DFT results

trigermanium tetranitride (Ge3N4) [I-43d], neutral vacant nitrogen site, N-rich environment, 28 atoms per supercell by DFT (LDA) (remark: doubtful: it includes the strain energy of another functional's geometry) -> defect formation energy 3.3 eV
InGaAlSb3 [P3m1], neutral vacant antimony site (next to 1 Al and 3 In), 24-atom supercell, elemental reference states by DFT-PBE (remark: doubtful: the cell isn't fully relaxed) -> defect formation energy 2.1 eV
MgPbZr2S6 [Pm], neutral Pb interstitial, 30-atom cell, from the pure elements by PET-MAD-S 1.6 (machine-learned potential) -> defect formation energy 0.2 eV
Sn3S2Se [P-3m1], neutral selenium self-interstitial, 24-atom supercell, elemental reference states by DFT-PBEsol (remark: doubtful) -> defect formation energy 3.0 eV